DFT results

rev-vdW-DF2 gives Ta$_2$NbSbO$_{10}$ (Pm) ((010) biaxial strain, ε = +4.5%) a calculated band gap E$_g$ of 1.43 eV.
hybrid DFT (HSE06) gives Ag$_{12}$Ga$_3$Sn (P4/mmm) a calculated band gap E$_g$ of 0.00 eV.
SOGGA predicts that Zr$_2$Mo$_2$CN$_3$ (Imm2) (ε_[010] = +0.5%, uniaxial) has a calculated band gap E$_g$ of 0.00 eV.
hybrid DFT (HSE06) predicts that GaNF (C2/m) has a calculated band gap E$_g$ of 3.80 eV.
When GeO2 (P42/mnm) is measured, the band gap is 4.68 eV (rutile). SCAN predicts that rutile germanium(IV) oxide has a calculated band gap E$_g$ of 2.16 eV.
hybrid DFT (HSE06) gives Pu4As3P (Pm-3m) a calculated band gap E$_g$ of 0.00 eV.
HISS gives HfTe (P4/nmm) a calculated band gap E$_g$ of 0.00 eV.
HSE06+D3(BJ) predicts that As4Se2S3 (C2/c) has a calculated band gap E$_g$ of 1.39 eV.